{"formula": "cyclo[CCH(O)CH2CH2CCHCHCH2] adsorbed on Rh(100)", "xc": "optB88-vdW//rev-vdW-DF2", "remark": "the same calculation in rev-vdW-DF2 missed its lab check", "formation energy referenced to gas-phase H2O, CH4 and H2 [eV]": 6.50}
{"formula": "amorphous InGaZnO4 surface with 6.9 OH groups per nm²", "case": "band of the Ga-O stretch of OH bonded to Ga (the higher in wavenumber of 2 such; one mode per cell) at the reacting site before the step O-H* + O-ZnEt* → (O)2Zn* + C2H6 (earlier: ZnEt2 binds at O-H and loses Et as C2H6), 1.2 nm² cell", "xc": "r2SCAN+rVV10", "remark": "such values missed their lab check in r2SCAN+rVV10; one small patch, and a learned potential made the glass", "harmonic frequency ω [cm-1]": 685, "ω_harm (D in place of H) [cm-1]": 669}
{"formula": "CH2CHCH2 on Si-precovered (13.4 nm⁻²) Ni-terminated δ-Ni2Si(100), b<a<c", "case": "1.05 nm² cell", "xc": "optB88-vdW//rev-vdW-DF2", "remark": "the same calculation in rev-vdW-DF2 missed its lab check on clean surfaces", "formation energy with CH4(g) and H2(g) as reference states [eV]": 1.71, "shift in adsorption energy vs. the clean surface (positive if weaker) [eV]": -0.24}
{"formula": "gaseous SiH3Me", "case": "name: methylsilane", "xc": "binary-encounter-Bethe (BEB) theory on G0W0 levels//ωB97X-D3(BJ)", "remark": "not checked against measurements", "total ionization cross section at an incident electron energy of 100 eV [Å²]": 7.30, "total ionization cross section at an incident electron energy of 200 eV [Å²]": 5.52, "total ionization cross section at an incident electron energy of 500 eV [Å²]": 3.11, "total ionization cross section at an incident electron energy of 1000 eV [Å²]": 1.85}
{"formula": "amorphous In-Zn-O with In:Zn = 2:1", "case": "O atom (of a hydroxyl; neighbours In at 2.08 Å (which has 5 O), In at 2.10 Å (5 O); H at 0.997 Å; 1.0 Å from the defect) at interstitial H (charge +1; as a hydroxyl; nearest metals Zn at 2.5 Å, In at 2.6 Å, In at 2.7 Å, In at 3.1 Å and Zn at 3.1 Å)", "xc": "LAK ΔSCF on r2SCAN geometries", "remark": "a learned potential made the glass; includes a lasting rearrangement of the glass; without the cell's charged background, about 0.2 eV higher per unit of positive charge", "O 1s chemical shift in binding energy, referenced to the average of all O sites in the defect-free film [eV]": 1.16}
{"formula": "O3/Ni(100), clean surface", "case": "coverage 1.04 per nm², intact", "xc": "vdW-DF2", "remark": "at best metastable, as a reacted form is lower in r2SCAN+rVV10", "closest bonding distance of adsorbate O to surface Ni [Å]": 1.93}
{"formula": "hydroxylated α-Al2O3(0001) surface with 15.3 bridging OH groups per nm²", "case": "ordered monolayer of the aminosilane C15H33NSi (O-H* + R-SiMe2(NMe2) → O-SiMe2R* + HNMe2, R = undec-10-enyl)", "xc": "BEEF-vdW on rev-vdW-DF2 geometries", "remark": "not checked against measurements; a small difference, which magnifies errors", "incremental reaction energy per added molecule (2.04 → 2.56 nm⁻², negative if exothermic) [eV]": -0.8, "incremental reaction energy per added molecule (2.56 → 3.41 nm⁻², negative if exothermic) [eV]": 4.2}
{"formula": "cubic molybdenum", "sg": "Im-3m", "case": "random distribution of Cu on the Mo sublattice, 12.0 per 100 lattice sites", "xc": "r2SCAN on PBEsol geometries", "N(E_F) [states/(eV atom)]": 0.62}